Simulation summary

Formula & Theory & Remark & Result \\
\hline
single Co adatom on the Ta(110) surface whose outermost layer is one-quarter Ag & transition-state theory on PBEsol with r2SCAN+rVV10's prefactor & not checked against measurements; functionals disagree on its spin; the added element's arrangement is assumed & single-path hopping rate in the most favorable direction at 25 °C 3.3e-08 s⁻¹; single-path hopping rate in the most favorable direction at 100 °C 0.00034 s⁻¹; single-path hopping rate in the most favorable direction at 250 °C 12 s⁻¹; single-path hopping rate in the most favorable direction at 400 °C 4200 s⁻¹ \\
single Mo adatom on W(110) covered by one pseudomorphic Ru layer & transition-state theory on PBEsol & not checked against measurements; a lower route may have been missed; the clean slab's structure differs between functionals; the added element's arrangement is assumed & single-path hopping rate in the most favorable direction at 25 °C 3.5 s⁻¹; single-path hopping rate in the most favorable direction at 100 °C 920 s⁻¹; single-path hopping rate in the most favorable direction at 250 °C 530000 s⁻¹; single-path hopping rate in the most favorable direction at 400 °C 1.8e+07 s⁻¹ \\
adsorbed Ge monomer on the clean (001) surface of beta-Mo$_2$N & transition-state theory on rev-vdW-DF2 & the same calculation in r2SCAN+rVV10 missed its lab check on barriers & single-path hopping rate in the most favorable direction at 25 °C 4.6e-09 s⁻¹; single-path hopping rate in the most favorable direction at 100 °C 7.6e-05 s⁻¹; single-path hopping rate in the most favorable direction at 250 °C 4.9 s⁻¹; single-path hopping rate in the most favorable direction at 400 °C 2300 s⁻¹ \\
single Zn adatom on monolayer WS$_2$ & transition-state theory on rev-vdW-DF2 with r2SCAN+rVV10's prefactor & the same calculation in r2SCAN+rVV10 missed its lab check on barriers; only a scale, as the barrier is under 3 kT & single-path hopping rate in the most favorable direction at 25 °C 4.4e+11 s⁻¹; single-path hopping rate in the most favorable direction at 100 °C 4.7e+11 s⁻¹; single-path hopping rate in the most favorable direction at 250 °C 5.1e+11 s⁻¹; single-path hopping rate in the most favorable direction at 400 °C 5.3e+11 s⁻¹ \\
individual Pb atom on the (111) surface of Ir & transition-state theory on RPBE with r2SCAN+rVV10's prefactor & the same calculation in r2SCAN+rVV10 missed its lab check on barriers; only a scale, as the barrier is under 3 kT & single-path hopping rate in the most favorable direction at 25 °C 5.3e+10 s⁻¹; single-path hopping rate in the most favorable direction at 100 °C 9.3e+10 s⁻¹; single-path hopping rate in the most favorable direction at 250 °C 1.8e+11 s⁻¹; single-path hopping rate in the most favorable direction at 400 °C 2.5e+11 s⁻¹ \\
adsorbed Ga monomer on the clean (0001) surface of beta-Si$_3$N$_4$ & transition-state theory on HSE06//r2SCAN+rVV10 & the same calculation in r2SCAN+rVV10 missed its lab check on barriers; the adatom is metastable, as it's lower once it enters or rearranges the surface; the surface is metastable, as it has a lower form; the prefactor is assumed, and may be tenfold off & single-path hopping rate in the most favorable direction at 25 °C 0.11 s⁻¹; single-path hopping rate in the most favorable direction at 100 °C 79 s⁻¹; single-path hopping rate in the most favorable direction at 250 °C 160000 s⁻¹; single-path hopping rate in the most favorable direction at 400 °C 1.1e+07 s⁻¹ \\
individual Mn atom on the (100) surface of Pd & transition-state theory on r2SCAN+rVV10 with PBEsol's prefactor & this method missed its lab check on barriers; the slab's magnetism may be an artefact & single-path hopping rate in the most favorable direction at 25 °C 0.59 s⁻¹; single-path hopping rate in the most favorable direction at 100 °C 220 s⁻¹; single-path hopping rate in the most favorable direction at 250 °C 190000 s⁻¹; single-path hopping rate in the most favorable direction at 400 °C 8.1e+06 s⁻¹ \\
a single In adatom on monolayer 1T-ZrS2 & transition-state theory on HSE06//r2SCAN+rVV10 with r2SCAN+rVV10's prefactor & the same calculation in r2SCAN+rVV10 missed its lab check on barriers; the program warned about an electronic state; may depend on the cell and k-mesh; only a scale, as the barrier is under 3 kT & single-path hopping rate in the most favorable direction at 250 °C 1.3e+11 s⁻¹; single-path hopping rate in the most favorable direction at 400 °C 2.2e+11 s⁻¹ \\
individual Re atom on the (110) surface of Mo & transition-state theory on r2SCAN+rVV10 & this method missed its lab check on barriers & single-path hopping rate in the most favorable direction at 25 °C 0.074 s⁻¹; single-path hopping rate in the most favorable direction at 100 °C 35 s⁻¹; single-path hopping rate in the most favorable direction at 250 °C 38000 s⁻¹; single-path hopping rate in the most favorable direction at 400 °C 1.9e+06 s⁻¹ \\
one Co atom adsorbed on the Pt(111) slab with an applied equibiaxial tensile strain of 1.5% & transition-state theory on r2SCAN+rVV10 with PBEsol's prefactor & not checked against measurements; the slab's magnetism may be an artefact & single-path hopping rate in the most favorable direction at 25 °C 1.2e+09 s⁻¹; single-path hopping rate in the most favorable direction at 100 °C 6.2e+09 s⁻¹; single-path hopping rate in the most favorable direction at 250 °C 4e+10 s⁻¹; single-path hopping rate in the most favorable direction at 400 °C 1.1e+11 s⁻¹ \\
a single Pb adatom on monolayer h-BN & transition-state theory on HSE06//r2SCAN+rVV10 with r2SCAN+rVV10's prefactor & the same calculation in r2SCAN+rVV10 missed its lab check on barriers; only a scale, as the barrier is under 3 kT & single-path hopping rate in the most favorable direction at 250 °C 8.6e+10 s⁻¹; single-path hopping rate in the most favorable direction at 400 °C 1.7e+11 s⁻¹ \\
individual P atom on the (111) surface of Al & transition-state theory on RPBE with r2SCAN+rVV10's prefactor & the same calculation in r2SCAN+rVV10 missed its lab check on barriers & single-path hopping rate in the most favorable direction at 25 °C 3e+06 s⁻¹; single-path hopping rate in the most favorable direction at 100 °C 5.4e+07 s⁻¹; single-path hopping rate in the most favorable direction at 250 °C 1.5e+09 s⁻¹; single-path hopping rate in the most favorable direction at 400 °C 9.6e+09 s⁻¹ \\
a single Sn adatom on Si(111), with one Cl on each top Si atom & transition-state theory on PBEsol with r2SCAN+rVV10's prefactor & the same calculation in r2SCAN+rVV10 missed its lab check on barriers; the adatom is metastable, as it's lower once it enters or rearranges the surface & single-path hopping rate in the most favorable direction at 25 °C 1200 s⁻¹; single-path hopping rate in the most favorable direction at 100 °C 93000 s⁻¹; single-path hopping rate in the most favorable direction at 250 °C 1.3e+07 s⁻¹; single-path hopping rate in the most favorable direction at 400 °C 2.1e+08 s⁻¹ \\
individual Au atom on the (100) surface of Ag & transition-state theory on r2SCAN+rVV10 & this method missed its lab check on barriers & single-path hopping rate in the most favorable direction at 25 °C 17 s⁻¹; single-path hopping rate in the most favorable direction at 100 °C 2800 s⁻¹; single-path hopping rate in the most favorable direction at 250 °C 990000 s⁻¹; single-path hopping rate in the most favorable direction at 400 °C 2.5e+07 s⁻¹ \\
isolated Sb adatom on the bare ZrN(100) surface & transition-state theory on RPBE with r2SCAN+rVV10's prefactor & the same calculation in r2SCAN+rVV10 missed its lab check on barriers; the program warned about an electronic state & single-path hopping rate in the most favorable direction at 25 °C 3.1 s⁻¹; single-path hopping rate in the most favorable direction at 100 °C 820 s⁻¹; single-path hopping rate in the most favorable direction at 250 °C 480000 s⁻¹; single-path hopping rate in the most favorable direction at 400 °C 1.6e+07 s⁻¹ \\
a single Mn adatom on Cu(110) under 1.5% of biaxial compression & transition-state theory on RPBE with r2SCAN+rVV10's prefactor & not checked against measurements; only a scale, as the barrier is under 3 kT & single-path hopping rate in the most favorable direction at 400 °C 1.6e+11 s⁻¹ \\